Simulation summary

Compound	Symmetry	Case	Functional	Remark	Result
CaFe₂Ge₂	C2/m, #12	-	r²SCAN + SOC	-	MCA constant 0.11 MJ/m³; MAE 0.029 meV per magnetic atom
AuCs₄ORb₂	Cm, #8	-	DFT-r2SCAN	-	DOS at E_F 0.39 per eV per atom; Sommerfeld parameter γ from the bare DOS at E_F 7.36 mJ/(mol K²)
LiY2Si2	P4/mbm	-	DFT-r2SCAN	-	main component V_zz of the EFG tensor at Li 0.08 ×10²¹ V/m²; electric field gradient asymmetry η at the lithium nucleus 0.00; magnitude of the Li quadrupole coupling constant 0.074 MHz; position of the highest-frequency peak in the lithium NQR spectrum 0.037 MHz; main component V_zz of the EFG tensor at Y 6.16 ×10²¹ V/m²; electric field gradient asymmetry η at the yttrium nucleus 0.53
Ba₂O₆SrTe	R3̄, #148	La replacing Ba, in the growth that favours it most	r²SCAN with HSE06 band edges	-	formation energy at the VBM for charge state +1 -2.01 eV; formation energy at the VBM for charge state -1 6.20 eV
GaMn₂NaSe₄	Pmn2₁, #31	-	r²SCAN + SOC	-	orbital moment per Mn atom (M ∥ c) 0.013 μB; orbital moment per Mn atom (M ∥ a) 0.012 μB
MoO₆SnSr₂	P2₁/c, #14	-	DFT-HSE06	-	computed minimum vertical gap between the valence and conduction bands 1.41 eV
AgAu₂Ge	P4/mmm, #123	Mössbauer hyperfine parameters of 197Au	DFT-r2SCAN	-	nuclear quadrupole splitting of Au -1.82 mm/s; main component V_zz of the EFG tensor at Au -17.1 ×10²¹ V/m²; electric field gradient asymmetry η at the gold nucleus 0.00
FePtTe₄	P2/m, #10	-	r²SCAN+rVV10	-	main component V_zz of the EFG tensor at Pt 5.83 ×10²¹ V/m²; electric field gradient asymmetry η at the platinum nucleus 0.78
TiNiSb	F-43m	-	BEEF-vdW	-	net spin moment 0.00 μB per atom
AuCsSe₄	Cmcm, #63	Mössbauer hyperfine parameters of 197Au	r²SCAN+rVV10	-	nuclear quadrupole splitting of Au 4.05 mm/s; main component V_zz of the EFG tensor at Au 38.2 ×10²¹ V/m²; electric field gradient asymmetry η at the gold nucleus 0.00
SrTiO₃(110) [Pm3̄m]/BiAlO₃(112̄0) [R3c]	-	-	r²SCAN+rVV10 with HSE06 band edges	this method missed its lab check	conduction-band edge of SrTiO₃ above that of BiAlO₃ -0.29 eV
BaZnMn2F8	P2/m	-	r²SCAN + SOC	-	MCA constant 0.067 MJ/m³; MAE 0.036 meV per magnetic atom
CdMg₄Te₅	P3m1, #156	mobile electrons	r²SCAN + SOC	-	peak τ-scaled power factor σS²/τ at 600 K under the constraint abs(S) ≥ 100 μV K⁻¹ 2.8 ×10¹⁰ W/(m K² s)
Ti₂CCl₂ contact to BiOCl monolayer	-	-	r²SCAN+rVV10 with HSE06 band edges	this method failed a lab check: a barrier's change between two contacts, against spectra	Φ_Bn -0.097 eV
MnPdF6	R-3	-	r²SCAN+U	-	mean atoms-in-molecules (AIM) basin volume for Mn 6.3 Å³; mean atoms-in-molecules (AIM) basin volume for Pd 14.2 Å³; mean atoms-in-molecules (AIM) basin volume for F 13.1 Å³
K₂Pd₃S₆U	Fmmm, #69	-	DFT-r2SCAN	-	ΔH_f (incl. SOC) -1.128 eV atom⁻¹
Péligot's salt (ClCrKO₃)	-	holes in the valence band	HSE06 + SOC	The holes are so heavy that they may hop rather than move in bands, which the calculation assumes	S at carrier concentration 1e+18 cm⁻³ and T = 600 K 856 μV K⁻¹; S at carrier concentration 1e+19 cm⁻³ and T = 600 K 657 μV K⁻¹; S at carrier concentration 1e+20 cm⁻³ and T = 600 K 459 μV K⁻¹; S at carrier concentration 1e+21 cm⁻³ and T = 600 K 258 μV K⁻¹
ThOsSi3	I4mm	-	DFT-r2SCAN	-	main component V_zz of the EFG tensor at Os -14.2 ×10²¹ V/m²; electric field gradient asymmetry η at the osmium nucleus 0.00
C₃IrN₃Ra₃	P6₃/m, #176	-	DFT-r2SCAN	-	main component V_zz of the EFG tensor at C -5.30 ×10²¹ V/m²
Ni₅Rh₂	C2/c, #15	-	r²SCAN + SOC	-	MCA constant 0.28 MJ/m³; MAE 0.020 meV per magnetic atom; magnetocrystalline anisotropy field μ₀H_A 0.80 T; hardness parameter κ 0.68; theoretical (BH)_max 152 kJ/m³
C12H16CaK2N12O16	C2/m	O on N's site, site 4g at 0 0.15 0, in equilibrium with the phases into which the crystal would decompose	r²SCAN+rVV10 with HSE06 band edges	-	formation energy at the VBM for charge state +1 -1.51 eV
AsIrSe	P2₁3, #198	Mössbauer hyperfine parameters of 193Ir	DFT-r2SCAN	-	nuclear quadrupole splitting of Ir -1.08 mm/s; main component V_zz of the EFG tensor at Ir -6.98 ×10²¹ V/m²; electric field gradient asymmetry η at the iridium nucleus 0.00
RbCeCr2O8	C2/m	-	r²SCAN+U shifted to the HSE06 gap	-	n_b(589 nm) 1.80; refractive index at 589 nm normal to the bc plane 1.96; n (E ∥ c, λ = 589 nm) 2.19
AuBr₈Te	P1̄, #2	-	r²SCAN+rVV10	-	main component V_zz of the EFG tensor at Au 3.94 ×10²¹ V/m²; electric field gradient asymmetry η at the gold nucleus 0.75; magnitude of the Au quadrupole coupling constant 52.1 MHz; position of the highest-frequency peak in the gold NQR spectrum 28.4 MHz
AlAu	Pnma, #62	-	DFT-r2SCAN	-	main component V_zz of the EFG tensor at Au -15.2 ×10²¹ V/m²; electric field gradient asymmetry η at the gold nucleus 0.28; magnitude of the Au quadrupole coupling constant 201 MHz; position of the highest-frequency peak in the gold NQR spectrum 102 MHz
Fe₂ScTa	P4/mmm, #123	-	DFT-r2SCAN	The state that began with all its spins parallel has lost its moments, and lies 21 meV per spin above this order in r2SCAN, which is far less than parallel spins do in the model. So its spins don't follow the model, and none of these values can be relied on	Néel temperature 327 K; mean-field transition temperature T_MF 380 K; Curie–Weiss temperature -65 K; energy width of the spin-wave spectrum 264 meV; highest magnon speed 73 km/s; slowest spin-wave velocity v_sw 54 km/s
Au₃Cu₃Zn	P6₃/m, #176	Mössbauer hyperfine parameters of 197Au	DFT-r2SCAN	-	nuclear quadrupole splitting of Au -0.49 mm/s; main component V_zz of the EFG tensor at Au -4.52 ×10²¹ V/m²; electric field gradient asymmetry η at the gold nucleus 0.39
F-43m SiC(110) on R3c BiAlO3(11-20)	-	-	r²SCAN+rVV10 with HSE06 band edges	-	conduction-band edge of SiC above that of BiAlO₃ 0.54 eV
Li₂O₄Rb₂Si	P1̄, #2	Rb-on-Li antisite defect, site 2i at 0.2 0.59 0.42, in the growth that favours it most	r²SCAN with HSE06 band edges	-	formation energy at the VBM for charge state +1 0.67 eV; formation energy at the VBM for charge state 0 1.92 eV
LuMnSi	Pnma, #62	-	r²SCAN + SOC	-	orbital moment per Lu atom (M ∥ c) -0.017 μB; orbital moment per Mn atom (M ∥ c) -0.001 μB; orbital moment per Mn atom (M ∥ a) 0.009 μB
CuFeHfSc	P4mm, #99	-	r²SCAN + SOC	-	orbital moment per Sc atom (M ∥ c) -0.005 μB; orbital moment per Hf atom (M ∥ c) -0.030 μB; orbital moment per Hf atom (M ∥ a) -0.021 μB; orbital moment per Fe atom (M ∥ a) 0.028 μB
a-In₀.₄O₀.₆	-	Ag at an interstitial site, mean over sites	DFT-HSE06	this method missed its lab check; a learned potential made the glass; often inside a band	vertical (Franck–Condon) +2 → +3 transition level above the VBM -0.45 eV; vertical trap depth below the conduction band edge for q = +2 → +3 2.56 eV; vertical (Franck–Condon) +2 → +1 transition level above the VBM 2.18 eV; vertical trap depth below the conduction band edge for q = +2 → +1 -0.06 eV; vertical (Franck–Condon) +1 → +2 transition level above the VBM -0.11 eV; vertical trap depth below the conduction band edge for q = +1 → +2 2.21 eV